When a shorted capacitor of polar (Pca21) Hf0.5Zr0.5O2 (111) between Pt(111) electrodes (6 cation planes thick, ordered alloy, fcc Pt strained to fit the film, abrupt single-domain model, polarization counted from cubic fluorite, with Si in place of all the outermost cations at its top interface, polarized away from the top interface, at the interface that the polarization points toward) is calculated with r2SCAN+rVV10 (remark: not checked against measurements; an electrode reconstructed; the film became distorted at an interface), the N_contacts/A for Hf(film)–Pt(electrode) is 13.3 per nm², the closest Hf(film)···Pt(electrode) contact is 2.93 Å and the interatomic distance averaged over Hf(film)···Pt(electrode) contacts is 3.33 Å.